r2SCAN+rVV10 gives a Cmcm CrB(010)/P63/mmc MoSe2(0001) stack a minimum atom–atom distance between film and substrate of 2.37 Å and an interface dipole of -0.147 eV.
r2SCAN+rVV10 gives P63/mmc Ru(10-10) on I-42d ZnCN2(110), fit 2 a minimum atom–atom distance between film and substrate of 2.14 Å and an interface dipole of -0.0441 eV.